Simulation summary

## clean (110)-oriented InAs surface, reaction Zn(C2H5)2(g) → ZnC2H5* + C2H5* (dissociative adsorption; ZnC2H5 goes to the As atom and C2H5 to the In atom) at two bonded surface atoms (bare In and bare As), 1.57 nm² surface cell
r2SCAN+rVV10 results
length of the newly formed Zn-As bond in the product: 2.32 Å
length of the newly formed C-In bond in the product: 2.20 Å